Computed values

## a-InGaZnO₄ (cooling rate 270 K/ps), O atom (neighbours Ga at 1.85 Å (which has 4 O), Ga at 1.95 Å (5 O), Zn at 2.10 Å (4 O), In at 2.24 Å (5 O); 2.92 Å from the defect) at an O vacancy (charge +2; the missing O was bonded to 2 In and 1 Ga; nearest metals In at 2.6 Å, In at 2.6 Å, Zn at 2.8 Å, In at 2.9 Å and Ga at 3.1 Å)
HSE06 ΔSCF on r2SCAN geometries results
remark: not checked against measurements; a learned potential made the glass; without the cell's charged background, about 0.2 eV higher per unit of positive charge
core-level O 1s binding-energy shift (relative to its element's mean in the defect-free film): 1.47 eV

## α-cristobalite SiO2(101) with 4.9 single silanols per nm², reaction O-H* + SiMe3Cl + MeNH2 → O-SiMe3* + MeNH2·HCl (first ligand exchange), 1.63 nm² cell
rev-vdW-DF2//r2SCAN+rVV10 results
remark: not checked against measurements
co-adsorption energy of both molecules before reaction (negative if bound): -1.35 eV
reaction energy (from the separated reactants to the separated products): -0.78 eV
reaction energy (from the separated reactants to the separated products, at the best site found): -0.85 eV
reaction energy (from the separated reactants to the adsorbed products, before desorption): -2.13 eV
desorption energy of the gaseous product: 1.34 eV

## N-vacancy defect near the interface between Si₃N₄ and Si(001), 3.7 Å into the amorphous Si3N4 from interface 1, total charge +1, reaction: the N vacancy + H2 → 2 H on its cations
r²SCAN results
remark: one path at one site in one model; a route with other bond changes is lower; only H's modes are counted; not checked against measurements
zero-point correction to the forward barrier (with hydrogen): 0.020 eV
zero-point correction to the forward barrier (with deuterium): 0.014 eV
zero-point correction to the reverse barrier (with hydrogen): -0.064 eV
zero-point correction to the reverse barrier (with deuterium): -0.045 eV
zero-point correction to the reaction energy (with hydrogen): 0.084 eV
zero-point correction to the reaction energy (with deuterium): 0.059 eV

## subsurface O interstitial in Pd(100), 1.6 O atoms/nm², most stable site 2.15 to 4.3 Å deep
BEEF-vdW on rescaled rev-vdW-DF2 geometries results
remark: the same calculation in rev-vdW-DF2 missed its lab check on pure metals
absorption energy (O taken from gaseous H2O minus H2, negative if exothermic): 2.81 eV
energy relative to O on the surface: 1.53 eV

## monoclinic (P21/c) ZrO2 with S on 6.25% of the anion sites, stress-free, Zr32O60S4 cell
r2SCAN+rVV10 results
mean static permittivity (at fixed strain): 22.2
lowest principal static permittivity (at fixed strain): 18.6
middle principal static permittivity (at fixed strain): 23.0
highest principal static permittivity (at fixed strain): 25.1

## wurtzite GaN co-doped with Mg (25% of cation sites) and Sn (25% of cation sites), stress-free, one quasi-random Ga24Mg12Sn12N48 cell, single domain
r2SCAN+rVV10 results
remark: not checked against measurements
piezoelectric constant e33: 1.22 C/m²
piezoelectric constant e31: -0.53 C/m²
piezoelectric constant e15: -0.36 C/m²
piezoelectric constant e31,f of a clamped film: -0.92 C/m²

## Br⁻ formation from gaseous CrO₂Br₂ by electron-induced ion-pair dissociation, leaving CrO₂Br⁺
B2GP-PLYP-D3(BJ)//ωB97X-D3(BJ) results
remark: not checked against measurements; a ground state's spin is unsure
thermochemical threshold energy at 0 K: 9.47 eV

## the gas-phase dissociation SiMe3(NHMe) → SiMe2(NHMe) + CH3
PBE0-D3(BJ)//ωB97X-D3(BJ) results
remark: not checked against measurements
bond dissociation energy at 0 K: 3.72 eV

## ZnCl₂/Co(0001)
r2SCAN+rVV10//rev-vdW-DF2 results
remark: the same calculation in rev-vdW-DF2 missed its lab check; some starts fell apart, so it may be short-lived
adsorption energy (negative if bound): -1.78 eV
formation energy (against Zn(s), HCl(g) and H2(g)): -2.51 eV

## the aqueous reaction H2O + [Si(O)(OH)2(OSiH3)]⁻ → SiH3(OH) + [Si(O)(OH)3]⁻, undissociated molecules at 1 mol/L in pure water, no explicit solvent
PBE0-D3(BJ)/SMD//B3LYP-D4 results
remark: checked against only a few measurements
Gibbs energy of reaction at 25 °C: 6.9 kJ/mol

## perovskite-phase SrTiO₃ with Ca occupying 4 of the Sr sites in 8 formula units, one quasi-random cell, (110) film at +2% biaxial strain, space group P1
GGA-PBEsol results
remark: not checked against measurements; for one orientation of the dopants
lowest zone-center optical phonon (40-atom cell, no LO-TO splitting): 50 cm-1
highest zone-center optical phonon (40-atom cell, no LO-TO splitting): 794 cm-1

## reaction Co(tmeda)Cl* → CoCl* + tmeda* on Co/Si-terminated CoSi(100) precovered with 15.4 Si per nm², 1.56 nm² cell, tmeda: tetramethylethylenediamine
harmonic transition-state theory on rev-vdW-DF2 results
remark: this method missed its lab check on clean surfaces' barriers; the surface itself rearranges; the layer rearranges into a higher form than its reference, and a lower one may exist; an adsorbed state may be short-lived; the saddle has no imaginary mode on a rigid slab; the layer is metastable; a lower path, on which other bonds change too, may exist; DFT didn't follow the whole path; the saddle is mainly another motion than the bond's breaking
log10 of the backward rate constant in s⁻¹ (300 °C, per site at unit coverages): 7.2

## F segregant at the Ti-terminated Rh(111)/TiN(111) coincidence interface, one solute atom per 1.00 nm², matched at 16:13 surface cells, rotated by 13.9°, TiN strained by -0.4% and -0.4%
r²SCAN results
remark: this method missed its lab check; an idealized interface, with no sites tried inside the TiN; the conductor would break within itself first
Rice-Wang change in the work of separation per solute atom (negative if embrittling) (solute on the Rh fracture surface): -1.46 eV
change in the work of separation per area (solute on the Rh fracture surface): -0.23 J/m²

## amorphous HfO₂ surface bearing 6.7 OH groups per nm², dimethylbis(methylcyclopentadienyl)hafnium adsorbed on a full inhibitor layer of (dimethylamino)trimethylsilane (bound by SiMe3(NMe2) + H* → SiC3H9* + C2H7N; 2.5 per nm²), less one molecule per cell,, 1.19 nm² cell
r2SCAN+rVV10 results
remark: one patch of a glass that a learned potential made
shortest distance from the molecule's H to the surface's O: 2.31 Å
height of the precursor's Hf above the undisturbed layer's top heavy atom: -0.2 Å
net Bader charge of the adsorbed molecule: -0.01 e

## brookite TiO₂ with 2 Gd substituting for Ti and 1 O vacancy per 8 formula units, lowest arrangement found, stress-free
LDA results
remark: the same calculation in r2SCAN+rVV10 missed its lab check; the brookite cell is partly reconstructed; these methods wrongly put other TiO2 phases below rutile; the brookite cell's phonons weren't tested
energy relative to the rutile phase: -199.5 meV per formula unit

## the aqueous oxidation of the Si-Si bond of SiH2(OH)-SiH(SiH3)2 (a cluster model of silicon) by H2O2, 3 further explicit waters, etchant at 1 mol/L, multistep oxidation
ωB97M-V/SMD//B3LYP-D4 results
remark: this method missed its lab check
Gibbs energy barrier at 25 °C (largest rise from the reactants or any minimum reached first): 90.9 kJ/mol
log10 of the Eyring rate per bond in s⁻¹ (25 °C, 1 mol/L of etchant): -3.1
log10 of the second-order Eyring rate constant per bond in L mol⁻¹ s⁻¹ (25 °C, dilute limit): -3.1

## gallium(III) nitride (GaN), interstitial W atom (Wᵢ), in the lowest form on its migration path
DD-r2SCAN results
remark: not checked against measurements
relaxation volume (charge +3, Fermi level at the valence band top): 20.7 Å³
relaxation volume (charge +3, Fermi level at the conduction band bottom): 38.8 Å³

## MeSO3H adsorbed on Si(100)-(2×1), with one Cl on each dimer atom, coverage 0.85 per nm², intact
r2SCAN+rVV10 results
net Bader charge on the adsorbate: -0.01 e
vacuum level shift on adsorption: 0.48 eV

## interstitial O in amorphous Ga-Zn oxide (Ga:Zn = 2:1), at a site where it rests at charge 0 as a peroxide ion, with O bonded to Ga at 1.89 Å, Ga at 2.00 Å, Zn at 2.45 Å, and O bonded to Zn at 1.97 Å, Ga at 2.07 Å
r²SCAN results
remark: a learned potential made the glass; not checked against measurements, and a related check on crystals missed; a single hole may be bound too weakly; one site in one model
effective correlation energy U: -0.45 eV

## gas-phase dissociative ionization e⁻ + GeMe3(SMe) → GeMe2(SMe) + CH3⁺ + 2 e⁻
PBE0-D3(BJ)//ωB97X-D3(BJ) results
remark: not checked against measurements
thermochemical threshold energy at 0 K: 13.20 eV

## α-arsenic(III) telluride, C on the As site (CAs), on the 4i site with 3 Te neighbours at a mean 2.67 Å
r2SCAN+rVV10 with HSE06 band edges results
remark: a lower state may be missing; a charge may not be stable; this method missed its lab check
lowest stable charge: -1 e

## the reaction Mo(NH2)Br* → Mo(NH2)* + Br* on Mo/N-terminated β-Mo2N(001)
rev-vdW-DF2 results
Mo-Br distance in the transition state (breaking bond): 3.13 Å
magnitude of the transition state's imaginary frequency (rigid slab): 50 cm-1
net Bader charge on the adsorbate in the transition state: -0.54 e
zero-point correction to the forward barrier: -0.01 eV

## amorphous indium-zinc oxide (1:2 In:Zn), Zn atom (bonded to 4 O; 3.82 Å from the defect) at interstitial H (charge -1; as a hydroxyl; nearest metals Zn at 2.3 Å, Zn at 2.4 Å, Zn at 2.5 Å, In at 2.8 Å and Zn at 3.0 Å)
LAK on r2SCAN geometries results
remark: such values missed their lab check; a learned potential made the glass; metals trap two of the electrons, and in HSE06 such forms are almost never as stable as charge +1
quadrupole coupling C_Q of ⁶⁷Zn: -11.4 MHz

## isolated neutral Fe–Sn atom pair, lowest electronic state found, relative to the separate atoms
scalar-relativistic CCSD(T) results
remark: not checked against measurements
interaction energy (2.2 Å apart): -0.842 eV